Computed values

| compound | space group | case | functional | remark | result |
|---|---|---|---|---|---|
| reaction Al(Me-amd)* → Al* + Me-amd* on Al-terminated θ-CuAl2(001) precovered with 10.9 Al per nm² | - | 1.46 nm² cell, Me-amd: N,N'-dimethylacetamidinate | harmonic transition-state theory on r²SCAN+rVV10//rev-vdW-DF2 | the same calculation in rev-vdW-DF2 missed its lab check on clean surfaces' barriers; the surface itself rearranges; the saddle has no imaginary mode on a rigid slab | log10(k$_1$/s⁻¹), forward step, T = 200 °C 6.7; log10(k$_1$/s⁻¹), forward step, T = 300 °C 7.8; log10(k$_1$/s⁻¹), forward step, T = 400 °C 8.6 |
| amorphous In-Ga-Zn oxide (In:Ga:Zn = 2:1:1) | - | Ga atom (bonded to 4 O at 1.81 to 1.91 Å), defect-free, quenched sample 2 | r2SCAN meta-GGA | such values missed their lab check; a learned potential made the glass | nuclear quadrupole coupling constant C_Q of ⁷¹Ga -22.7 MHz; quadrupolar asymmetry 0.64 |
| the gas-phase dissociative electron attachment e⁻ + ZnMe(OCH2CF3) → Zn(OCH2CF3)⁻ + CH3 | - | - | B2GP-PLYP-D3(BJ)//ωB97X-D3(BJ) | not checked against measurements | reaction threshold energy from thermochemistry at 0 K 1.12 eV |
| disordered A1 (fcc) phase of Cu$_{0.25}$Au$_{0.75}$ | - | - | r2SCAN meta-GGA | - | mean q$_{Bader}$(Au) -0.12 e; mean q$_{Bader}$(Cu) 0.37 e |
| indium nitride | P6$_3$mc | basal 90° Shockley partial, Burgers vector 1/3⟨1-100⟩, line along ⟨11-20⟩, glide plane (0001), core structure: glide set, with the double-period reconstruction, dipole array with cores 17 Å apart | r2SCAN meta-GGA | not checked against measurements; the cell has little or no gap, so it may not be converged | lower end of the bond-angle range at the N core 87 degrees; maximum bond angle at the N core 135 degrees |
| wet-etch step in which F⁻(aq) cleaves the Ge-Ge bond of Ge(SiH$_3$)$_2$(OH)-GeH$_3$ (cluster model of SiGe) | - | microsolvated by 3 additional H2O, c(etchant) = 1 mol/L, direct path without an adduct | ωB97M-V/SMD//B3LYP-D4 | this method missed its lab check; ωB97M-V's barriers for Ge and SiGe are far above those from measured etch rates | electronic part (gas phase) of the Gibbs activation barrier at 25 °C 0.8 kJ mol⁻¹; implicit-solvent correction to the activation free energy at 25 °C 86.2 kJ mol⁻¹; zero-point energy contribution to the Gibbs free energy of activation at 25 °C -8.9 kJ mol⁻¹; thermal enthalpy correction to ΔG‡ (excluding ZPE) at 25 °C -0.2 kJ mol⁻¹; −TΔ‡S (25 °C) 53.4 kJ mol⁻¹ |
| H abstraction from adsorbed SiH$_3$OC(CH$_3$)(CHC(CH$_3$)(O)), giving SiH$_2$OC(CH$_3$)(CHC(CH$_3$)(O))* + H*, on Ir(211) | - | - | RPBE//rev-vdW-DF2 | not checked against measurements; a lower, chelated state may have been missed; a pose with a barely broken bond is lower | reaction energy relative to isolated adsorbed species, without coadsorbate interactions -1.69 eV |
| zinc-blende indium phosphide | - | point defect $\mathrm{Hf_{In}}$, q = +1, n$_{def}$ = 1 × 10²⁰ cm⁻³, no scattering by free carriers | r²SCAN + T-matrix and Boltzmann transport | this method missed its lab check on dopants that give free carriers; the defect's scattering is probably a little low | mode-averaged phonon-defect scattering rate at 0.5 THz with only the interatomic force constants (IFCs) perturbed 0.038 ns⁻¹; mode-averaged phonon-defect scattering rate at 1 THz with only the interatomic force constants (IFCs) perturbed 0.97 ns⁻¹; mode-averaged phonon-defect scattering rate at 1.5 THz with only the interatomic force constants (IFCs) perturbed 9.9 ns⁻¹; mode-averaged phonon-defect scattering rate at 2 THz with only the interatomic force constants (IFCs) perturbed 30 ns⁻¹; mode-averaged phonon-defect scattering rate at 3 THz with only the interatomic force constants (IFCs) perturbed 37 ns⁻¹ |